{"formula": "AB-type thermal ALD of TiAl (A = TiI₄, B = Al(C₂H₅)₃) on the Al-terminated γ-TiAl(110) surface", "case": "doses: 10 Pa for 2 s then 100 Pa for 10 s, with 5 s purges", "xc": "a mean-field microkinetic model on optB88-vdW//rev-vdW-DF2 (worse than guessing on published processes)", "remark": "this model missed its lab check; saturation is unsure, as dense layers rebuild the surface; no growth of TiAl, with solid TiC favoured; that may be false, as this functional puts deposition too far uphill; not yet steady", "net Al growth per cycle (100 °C) [atoms/nm²]": 0.00, "net Ti growth per cycle (100 °C) [atoms/nm²]": 0.046}
{"formula": "thermal atomic layer deposition of IrAl from Ir(CH₂CHCH₂)(CO)₃ followed by Al(C₂H₅)₃ on the mixed Al/Ir-terminated IrAl(110) surface", "case": "doses: 10 Pa for 2 s then 100 Pa for 10 s, with 5 s purges", "xc": "a mean-field microkinetic model on rev-vdW-DF2 (worse than guessing on published processes)", "remark": "this model missed its lab check; growth from the precursor alone may be false; the model has no sink for the precursor's carbon, so any that stays limits growth; no growth of IrAl, with solid C favoured; that may be false, as this functional puts deposition too far uphill; not yet steady", "net Al growth per cycle (400 °C) [atoms/nm²]": 0.045, "net Ir growth per cycle (400 °C) [atoms/nm²]": 0.014}
{"formula": "thermal ALD of RuAl on Al-terminated RuAl(100) from Ru(Me-amd)2(CO)2, then Al(CH3)3", "case": "doses: 10 Pa for 2 s then 100 Pa for 10 s, with 5 s purges, Me-amd: N,N'-dimethylacetamidinate", "xc": "a mean-field microkinetic model on RPBE//rev-vdW-DF2 (worse than guessing on published processes)", "remark": "this model missed its lab check; depends on steps whose barriers are unknown; growth from the precursor alone may be false; the precursor already loosens a ligand as it lands; the model has no sink for the precursor's carbon, so any that stays limits growth; no growth of RuAl; that may be false, as this functional puts deposition too far uphill; not yet steady", "net Al growth per cycle (300 °C) [atoms/nm²]": 0.060, "net Ru growth per cycle (300 °C) [atoms/nm²]": 0.00}
{"formula": "thermal ALD of CuAl2 on Al-terminated θ-CuAl2(001) from Cu(P(CH3)3)Cp, then Al(C2H5)3", "case": "doses: 10 Pa for 2 s then 100 Pa for 10 s, with 5 s purges", "xc": "a mean-field microkinetic model on RPBE//rev-vdW-DF2 (worse than guessing on published processes)", "remark": "this model missed its lab check; the precursor already loosens a ligand as it lands; the model has no sink for the precursor's carbon, so any that stays limits growth; saturation is unsure, as dense layers rebuild the surface; no growth of CuAl2; that may be false, as this functional puts deposition too far uphill; not yet steady", "net Al growth per cycle (100 °C) [atoms/nm²]": -0.022, "net Cu growth per cycle (100 °C) [atoms/nm²]": -0.047}
{"formula": "Al₃Ta deposition by thermal ALD with successive exposures of aluminum-terminated Al₃Ta(110) to Ta(CH₃)₃Cl₂, Al(N(CH₃)₂)3 and H₂", "case": "doses: 10 Pa for 2 s then 100 Pa for 10 s then 100 Pa for 10 s, with 5 s purges", "xc": "a mean-field microkinetic model on rev-vdW-DF2 (worse than guessing on published processes)", "remark": "this model missed its lab check; growth from the precursor alone may be false; the model has no sink for the precursor's carbon, so any that stays limits growth; saturation is unsure, as dense layers rebuild the surface; the cycles deposit an excess of the co-reactant's metal, off the film's composition; the amount may depend on the film's assumed reach; the co-reactant alone keeps depositing its own metal", "net Al growth per cycle (400 °C) [atoms/nm²]": 170, "net Ta growth per cycle (400 °C) [atoms/nm²]": 7.9}
{"formula": "thermal ALD of Al3Ti on Al-terminated Al3Ti(110) from Ti(N(CH3)2)4, then Al(CH3)3", "case": "doses: 10 Pa for 2 s then 100 Pa for 10 s, with 5 s purges", "xc": "a mean-field microkinetic model on RPBE//rev-vdW-DF2 (worse than guessing on published processes)", "remark": "this model missed its lab check; the model has no sink for the precursor's carbon, so any that stays limits growth; saturation is unsure, as dense layers rebuild the surface; no growth of Al3Ti, with solid TiC favoured; that may be false, as this functional puts deposition too far uphill", "net Al growth per cycle (100 °C) [atoms/nm²]": 0.00, "net Ti growth per cycle (100 °C) [atoms/nm²]": 0.00}
{"formula": "thermal ALD of CoAl on Al/Co-terminated CoAl(110) from Co(EtCp)2, then AlI3, then H2", "case": "doses: 10 Pa for 2 s then 100 Pa for 10 s then 100 Pa for 10 s, with 5 s purges", "xc": "a mean-field microkinetic model on r2SCAN+rVV10//rev-vdW-DF2 (worse than guessing on published processes)", "remark": "this model missed its lab check; the model has no sink for the precursor's carbon, so any that stays limits growth; the slab's lower magnetic state isn't used; no growth of CoAl; that may be false, as this functional puts deposition too far uphill", "net Al growth per cycle (300 °C) [atoms/nm²]": 0.00, "net Co growth per cycle (300 °C) [atoms/nm²]": 0.00}
{"formula": "thermal ALD, film: Al₃Sc, starting surface: Al₃Sc(111), mixed Al/Sc termination, pulse sequence: ScBr₃, AlCl₃, H₂", "case": "doses: 10 Pa for 2 s then 100 Pa for 10 s then 100 Pa for 10 s, with 5 s purges", "xc": "a mean-field microkinetic model on r2SCAN+rVV10//rev-vdW-DF2 (worse than guessing on published processes)", "remark": "this model missed its lab check; saturation is unsure, as dense layers rebuild the surface; etching; that may be false, as this functional puts deposition too far uphill", "net Al growth per cycle (400 °C) [atoms/nm²]": -0.97, "net Sc growth per cycle (400 °C) [atoms/nm²]": -0.32}
{"formula": "thermal ALD of NiAl on Al/Ni-terminated NiAl(110) from Ni(EtCp)2, then AlH(CH3)2", "case": "doses: 10 Pa for 2 s then 100 Pa for 10 s, with 5 s purges", "xc": "a mean-field microkinetic model on optB88-vdW//rev-vdW-DF2 (worse than guessing on published processes)", "remark": "this model missed its lab check; growth from the precursor alone may be false; the model has no sink for the precursor's carbon, so any that stays limits growth; saturation is unsure, as dense layers rebuild the surface; the cycles deposit an excess of the co-reactant's metal, with solid C favoured; the co-reactant alone keeps depositing its own metal; the precursor alone deposits more if its residues can form a compound", "net Al growth per cycle (400 °C) [atoms/nm²]": 120, "net Ni growth per cycle (400 °C) [atoms/nm²]": 0.00}
{"formula": "thermal ALD recipe for RhAl with RhH(PF₃)₄ first, Al(N(CH₃)₂)3 second and H₂ third on (110)-oriented, Al/Rh-terminated RhAl", "case": "doses: 10 Pa for 2 s then 100 Pa for 10 s then 100 Pa for 10 s, with 5 s purges", "xc": "a mean-field microkinetic model on optB88-vdW//rev-vdW-DF2 (worse than guessing on published processes)", "remark": "this model missed its lab check; growth from the precursor alone may be false; saturation is unsure, as dense layers rebuild the surface; the cycles deposit an excess of the co-reactant's metal, with solid AlP favoured; the co-reactant alone keeps depositing its own metal", "net Al growth per cycle (400 °C) [atoms/nm²]": 2.0, "net Rh growth per cycle (400 °C) [atoms/nm²]": 0.044}